lithium hafnate in C2/c; r2SCAN0; magnetization M: 0.00 μB per atom
Fe3Li5Si2O10 in P1; r2SCAN+U (remark: the magnetic order is undecided); magnetization M: 0.00 μB per atom
Li2Mn2OS2 in I4/mmm; r2SCAN; magnetization M: 0.00 μB per atom
Ag3LaCa4 in I4/mcm; r2SCAN; magnetization M: 0.00 μB per atom
ZnCo2O4 in Fd-3m; r2SCAN; magnetization M: 0.00 μB per atom
NaSO2 in P2/c; r2SCAN+rVV10; magnetization M: 0.00 μB per atom
La3Cr4O12 in Pmmm; PBE; magnetization M: 0.00 μB per atom
Co2Rb5F12 in P4/m; r2SCAN+U (remark: the magnetic order is undecided); magnetization M: 0.05 μB per atom
SrMnP2O8 in C2/c; r2SCAN+U; magnetization M: 0.00 μB per atom
K3BF6 in Fm-3m; r2SCAN+rVV10; magnetization M: 0.00 μB per atom
Sn2ZnNa in C2221; r2SCAN; magnetization M: 0.00 μB per atom
iron trifluoride in R32; r2SCAN+U; magnetization M: 0.00 μB per atom
In2BaTe4 in I422; HSEsol; magnetization M: 0.00 μB per atom
SnAcN in C2/m; PBEsol; magnetization M: 0.00 μB per atom
Na2Be2Si3O9 in Pnma; r2SCAN; magnetization M: 0.00 μB per atom
Mo2P3 in P63/mmc; r2SCAN; magnetization M: 0.00 μB per atom
ordered K0.2Li0.8Br in P21; r2SCAN+rVV10; magnetization M: 0.00 μB per atom
L12 ScPd3 in Pm-3m; r2SCAN; magnetization M: 0.00 μB per atom
TaAgSi2Se6 in P-31c; r2SCAN+rVV10; magnetization M: 0.00 μB per atom
SrZnCl4 in I41/a; r2SCAN+rVV10; magnetization M: 0.00 μB per atom
In2Ba3S5Cl2 in Amm2; r2SCAN; magnetization M: 0.00 μB per atom
Fe5TiSi4 in I4/mmm; r2SCAN; magnetization M: 0.00 μB per atom
NiSr6I10 in P-1; r2SCAN; magnetization M: 0.00 μB per atom
Cs3Sb2Te3 in R3; r2SCAN+rVV10; magnetization M: 0.00 μB per atom